DFT results

Mg₂OSe in #59 | GW (G₀W₀@r²SCAN) | calculated VBM–CBM gap: 4.52 eV
K₂CuH₂F₈ in #14 | hybrid DFT (HSE06) | calculated VBM–CBM gap: 2.59 eV
CsHP2O6 in P-1 | hybrid DFT (HSE06) | calculated VBM–CBM gap: 7.24 eV
CuNi₉O₁₀ in #2 | hybrid DFT (HSE06) | calculated VBM–CBM gap: 2.82 eV
Ti₄Mo₃ in #8 | DFT (r2SCAN) | calculated VBM–CBM gap: 0.00 eV
Ba₅Ag₄In in #123 | DFT (r2SCAN) | calculated VBM–CBM gap: 0.00 eV
BaCoIO₆ in #149 | DFT (r2SCAN) | calculated VBM–CBM gap: 2.09 eV
Mg2MnO3 in P-3m1 | hybrid DFT (HSE06) | calculated VBM–CBM gap: 4.07 eV
Hf2Zr8Ti in C2/m | DFT (r2SCAN) | calculated VBM–CBM gap: 0.00 eV
SrAu₁₂ in #139 | DFT (r2SCAN) | calculated VBM–CBM gap: 0.00 eV
TlMgPuO₆ in #102 | DFT (r2SCAN) | calculated VBM–CBM gap: 1.19 eV
Fr₂CaSnCl₆ in #225 | hybrid DFT (HSE06) | calculated VBM–CBM gap: 4.47 eV
Fr2MoF5 in P4/mmm | hybrid DFT (HSE06) | calculated VBM–CBM gap: 3.62 eV
Li₃SbO₃ in #217 | hybrid DFT (HSE06) | calculated VBM–CBM gap: 3.95 eV
RhSb in #194 | hybrid DFT (HSE06) | calculated VBM–CBM gap: 0.00 eV
AgHg₂BS₄ in #31 | GW (G₀W₀@r²SCAN) | calculated VBM–CBM gap: 1.64 eV
Hf₄ZnGaC₂ in #187 | DFT (r2SCAN) | calculated VBM–CBM gap: 0.00 eV
Cs₂Rb₂CdSb₂ in #166 | hybrid DFT (HSE06) | calculated VBM–CBM gap: 1.27 eV
Ge₂SiO₆ in #72 | hybrid DFT (HSE06) | calculated VBM–CBM gap: 5.90 eV
FeNiPd in C2/m | hybrid DFT (HSE06) | calculated VBM–CBM gap: 0.00 eV
K₂Ca₂Si₂O₇ in #162 | DFT (r2SCAN) | calculated VBM–CBM gap: 5.62 eV
Ca₂ScGaSe₅ in #36 | hybrid DFT (HSE06) | calculated VBM–CBM gap: 2.23 eV
CaPdPt2O6 in Cmmm | hybrid DFT (HSE06) | calculated VBM–CBM gap: 1.85 eV
Ba2InF8 in P-1 | hybrid DFT (HSE06) | calculated VBM–CBM gap: 3.62 eV